An N atom (bonded to O and N, and to Si of the surface) of intact adsorbed N2O on clean Si(100)-p(2×2) with buckled dimers (adsorbed at a surface density of 0.85 × 10¹⁴ per cm²) was studied in PBEsol ΔSCF on r2SCAN+rVV10 geometries (remark: not checked against measurements; at best metastable, as a reacted form is lower; less sure, as electrons probably drifted into a level that the hole pulls down), where its core-level N 1s binding-energy shift (relative to N bonded to N and O in gaseous N2O) equals -5.59 eV.
An N atom (in C6H16HfN2; bonded to 2 C and Hf, and to Hf of the surface) of the adsorbed product of the step O-H* + O-Hf(NEtMe)3* → (O)2Hf(NEtMe)2* + HNEtMe (earlier: Hf(NEtMe)4 binds at O-H and loses NEtMe as HNEtMe) on monoclinic HfO2(-111) hydroxylated to 2.3 bridged and 2.3 terminal OH groups/nm² (adsorbed at a surface density of 0.76 × 10¹⁴ per cm²) was studied in r2SCAN ΔSCF on r2SCAN+rVV10 geometries (remark: not checked against measurements; the product may have lower forms), where its N 1s binding energy shift vs. N bound to 2 C and Hf in gaseous TEMAH equals -0.24 eV, its initial-state N 1s binding energy shift with respect to N bound to 2 C and Hf in gaseous TEMAH equals 0.74 eV and its screening part of the N 1s CLS (ref. N bonded to 2 C and Hf in TEMAH gas) equals -0.98 eV.
The H_i–O_i pair in β-silicon nitride (charge +1, atom: N with 1 O at 1.49 Å and 3 Si at 1.88 to 1.89 Å, 1.5 Å from the defect) was studied in r2SCAN ΔSCF (remark: such values missed their lab check), where its nitrogen 1s core-electron binding energy minus its value at the same site in the defect-free lattice equals 3.81 eV, its N 1s core-level binding energy shift relative to the average over N sites in the perfect crystal equals 3.91 eV, its initial-state contribution to the N 1s core-level shift relative to the same site in the perfect crystal equals 4.05 eV and its final-state relaxation contribution to the N 1s BE shift from the perfect-lattice value at the same site equals -0.24 eV.
Within r2SCAN ΔSCF on r2SCAN+rVV10 geometries, an N atom (in C10H30N5Ta; bonded to 2 C and Ta; one of 3 alike) of reacted Ta(NMe2)5 (split into C8H24N4Ta (on Ga and O) and C2H6N (on Ga)) on clean surface of InGaZnO4 in the amorphous phase (adsorbed at a surface density of 0.86 × 10¹⁴ per cm²) (remark: not checked against measurements; one small patch, and a learned potential made the glass; other products may be lower) is found to have a core-level N 1s binding-energy shift (relative to N bonded to 2 C and Ta in gaseous Ta(NMe2)5, the mean over its unlike such atoms) of 0.99 eV, an initial-state part of the N 1s shift (relative to N bonded to 2 C and Ta in gaseous Ta(NMe2)5, the mean over its unlike such atoms) of 1.84 eV and a final-state (screening) part of the N 1s shift (relative to N bonded to 2 C and Ta in gaseous Ta(NMe2)5, the mean over its unlike such atoms) of -0.85 eV.
The Tc_Al defect in aluminum nitride (charge 0, atom: N with 4 Al at 1.91 to 1.95 Å, 2.6 Å from the defect) was studied in PBEsol ΔSCF on r2SCAN geometries (remark: such values missed their lab check), where its N 1s core-level shift relative to the perfect crystal equals 0.35 eV.
Within r2SCAN ΔSCF, N on O's site next to a vacancy of O in HfZrO4 (Pc) (polar orthorhombic phase, Hf and Zr in alternate (001) planes, charge -1, on the O site with 2 Hf at 2.12 to 2.24 Å and 2 Zr at 2.15 to 2.26 Å and the O site with 2 Hf at 2.13 to 2.25 Å and 2 Zr at 2.13 to 2.26 Å, atom: N with 2 Hf at 2.08 to 2.13 Å, 2 Zr at 2.11 to 2.23 Å and 3 O at 2.59 to 2.70 Å, part of the defect) (remark: such values missed their lab check) is found to have a N 1s XPS chemical shift vs. N on the O site (q = -1) of 0.10 eV, a N 1s initial-state CLS vs. N_O (q = -1) of 0.17 eV and a final-state contribution to the N 1s core-level shift relative to N on the O site in charge state -1 of -0.07 eV.
Within r2SCAN ΔSCF, a vacancy of O next to a vacancy of O in Si2N2O (Cmc21) (charge -2, atom: N with 3 Si at 1.70 to 1.76 Å, 2.7 Å from the defect) (remark: such values missed their lab check) is found to have a N 1s core-level shift relative to the perfect crystal of -2.20 eV, an initial-state contribution to the N 1s core-level shift relative to the perfect crystal of -1.72 eV and a final-state term of the N 1s CLS (referenced to the defect-free bulk) of -0.48 eV.
Within r2SCAN ΔSCF on r2SCAN+rVV10 geometries, an N atom (in C6H18N3Sn; bonded to 2 C and Sn) of the adsorbed product of the step O-H* + Sn(NMe2)4 → O-Sn(NMe2)3* + HNMe2 on hydroxylated α-cristobalite SiO2(101) (single silanols, 4.9 OH/nm²) (adsorbed at a surface density of 0.61 × 10¹⁴ per cm²) (remark: not checked against measurements; the product may have lower forms) is found to have a N 1s core-level shift (CLS) referenced to N with 2 C and one Sn as bonded neighbors in the isolated Sn(NMe2)4 molecule of 0.82 eV, a ΔBE_initial(N 1s) vs. N bonded to 2 C and Sn in Sn(NMe2)4(g) of 1.32 eV and a final-state (screening) part of the N 1s shift (relative to N bonded to 2 C and Sn in gaseous Sn(NMe2)4) of -0.50 eV.
An N atom (bonded to 2 C and Ti, and to Ir of the surface; one of 3 alike) of intact adsorbed Ti(NMe2)4 on bare Ir(111) slab (adsorbed at a surface density of 0.98 × 10¹⁴ per cm²) was studied in RPBE ΔSCF on r2SCAN+rVV10 geometries (remark: not checked against measurements), where its N 1s binding energy shift with respect to N bound to 2 C and one Ti in gas-phase TDMAT (work function of the adsorbate-free surface added) equals 1.29 eV.
Within PBEsol ΔSCF on r2SCAN+rVV10 geometries, an N atom (in C6H18N3Sn; bonded to 2 C and Sn) of reacted Sn(NMe2)4 (split into C6H18N3Sn (on Rh) and C2H6N (on Rh)) on bare Rh(111) slab (adsorbed at a surface density of 1.01 × 10¹⁴ per cm²) (remark: not checked against measurements; other products may be lower; the hole is probably overscreened in this small cell; a charge-transfer final state, so the main line may lie higher) is found to have a N 1s BE shift vs. N bonded to 2 C and Sn in Sn(NMe2)4(g) (WF of adsorbate-free surface added) of -0.17 eV.
Within HSE06 ΔSCF, an N atom (bonded to 1 H at 1.03 Å, 2 Si at 1.90 to 1.91 Å and 1 Ga at 2.11 Å; 4.0 Å from the defect's centre; 1.4 Å into the amorphous Si3N4 from the interface at the Ga face (0001) of GaN) at a Ga dangling bond (backed by three N) (charge +1; 1.1 Å into the GaN from the interface at the Ga face (0001) of GaN) in a stack of Si3N4/GaN structure with polar interfaces (remark: atoms' shifts narrowly missed their lab check; one small model of the interface) is found to have a ΔE_B(N 1s) relative to the same atom in the defect-free system of 0.49 eV.
The P_Si–N_i pair in 4H-silicon carbide (4H polytype, charge 0, on the Si site with 4 C at 1.89 to 1.90 Å, atom: N with 1 C at 1.42 Å, 1 P at 1.57 Å and 1 Si at 1.98 Å, part of the defect) was studied in HSE06 ΔSCF on r2SCAN geometries (remark: such values missed their lab check), where its N 1s XPS chemical shift vs. N on the C site (q = +1) equals -1.93 eV.
Within r2SCAN ΔSCF on r2SCAN+rVV10 geometries, an N atom (bonded to 2 C and Sn, and to Si of the surface; N-C 1.46 to 1.47 Å, N-Sn 2.46 Å, N-surface Si 1.86 Å; one of 2 alike) of intact adsorbed Sn(NMe2)4 on clean CoSi2(111) surface with Si–Co–Si trilayer termination (adsorbed at a surface density of 0.91 × 10¹⁴ per cm²) (remark: not checked against measurements; partly dissociated, with a bond stretched by over 18%; at best metastable, as a reacted form is lower) is found to have a N 1s BE shift vs. N bonded to 2 C and Sn in Sn(NMe2)4(g) (WF of adsorbate-free surface added) of 0.43 eV, an initial-state term of the N 1s BE shift against N bonded to 2 C and Sn in tetrakis(dimethylamido)tin(IV) vapour, after addition of the work function of the surface without the adsorbate of 2.67 eV and a final-state (screening) part of the N 1s shift (relative to N bonded to 2 C and Sn in gaseous Sn(NMe2)4, after adding the adsorbate-free surface's work function) of -2.24 eV.
Within PBEsol ΔSCF on r2SCAN geometries, an N atom (bonded to 4 Ti at 1.98 to 2.07 Å; 2.2 Å from the defect's centre; in the electrode's outer plane) at a Ti vacancy (in the electrode's outer plane) in a stack of TiN(001)/amorphous HfO2/TiN(001) with an excess of 5.2 O atoms nm⁻² (remark: atoms' shifts narrowly missed their lab check; one small model of the interface; the stack has a lower, rebuilt form; atoms move off their sites) is found to have a ΔE_B(N 1s) relative to the same atom in the defect-free system of -0.52 eV, an initial-state contribution to the N 1s core-level shift relative to the same atom without the defect of -0.62 eV and a final-state term of ΔE_B(N 1s) relative to the same atom in the defect-free model of 0.10 eV.
Within r2SCAN ΔSCF on r2SCAN+rVV10 geometries, an N atom (in N2; bonded to N) of reacted N2O (split into N2 (on Ni) and O (on Al and Ni)) on bare (110) face of NiAl (adsorbed at a surface density of 1.08 × 10¹⁴ per cm²) (remark: not checked against measurements; other products may be lower) is found to have a core-level N 1s binding-energy shift (relative to N bonded to N and O in gaseous N2O, after adding the adsorbate-free surface's work function) of -8.47 eV, an initial-state part of the N 1s shift (relative to N bonded to N and O in gaseous N2O, after adding the adsorbate-free surface's work function) of -3.24 eV and a final-state (screening) part of the N 1s shift (relative to N bonded to N and O in gaseous N2O, after adding the adsorbate-free surface's work function) of -5.23 eV.
Within PBEsol ΔSCF on HSE06 geometries, an N atom (bonded to 2 Al at 1.88 to 1.90 Å and 2 Ga at 1.97 Å; 1.3 Å into the Al0.25Ga0.75N from the interface at the metal face (0001) of Al0.25Ga0.75N) in a stack of Si3N4 on the polar faces of Al0.25Ga0.75N (remark: atoms' shifts narrowly missed their lab check; one small model of the interface) is found to have a N 1s core-level shift with respect to the mean binding energy in the Al0.25Ga0.75N interior of -0.17 eV, an initial-state ΔBE(N 1s) vs. mean line in the Al0.25Ga0.75N interior of -0.30 eV and a final-state contribution to the N 1s core-level shift relative to the mean line inside the Al0.25Ga0.75N of 0.13 eV.